{"compound": "ligand-exchange pathway from MoO2I2 + SiCl4 to MoO2ClI + SiCl3I in the gas phase", "method": "PBE0-D3(BJ)//ωB97X-D3(BJ)", "remark": "not checked against measurements", "enthalpy of activation at 298 K (singlet pathway, from separated reactants) [kJ/mol]": 118.1}
{"compound": "the gas-phase protolysis Mo(OH)3Cl2 + H2O → Mo(OH)4Cl + HCl", "method": "ωB97M-V//ωB97X-D3(BJ)", "remark": "this method missed its lab check on activation energies", "enthalpy of activation at 298 K (doublet pathway, from separated reactants) [kJ/mol]": 15.5}
{"compound": "gas-phase protolysis Pt(MeCp)(CH3)3 + (CH3)2NNH2 → Pt(CH3N(CH3)NH)(MeCp)(CH3)2 + CH4", "method": "r2SCAN-D4//ωB97X-D3(BJ)", "remark": "the same calculation in ωB97M-V missed its lab check on activation energies", "enthalpy of activation at 298 K (singlet pathway, from separated reactants) [kJ/mol]": 164.2}
{"compound": "gas-phase protolysis Rh(EtCp)(chd) + N2H4 → Rh(NH2NH)(chd) + EtCpH", "system": "EtCpH: 1-ethylcyclopentadiene, chd: 1,3-cyclohexadiene", "method": "PBE0-D3(BJ)//ωB97X-D3(BJ)", "remark": "the same calculation in ωB97M-V missed its lab check on activation energies", "enthalpy of activation at 298 K (singlet pathway, from separated reactants) [kJ/mol]": 148.6}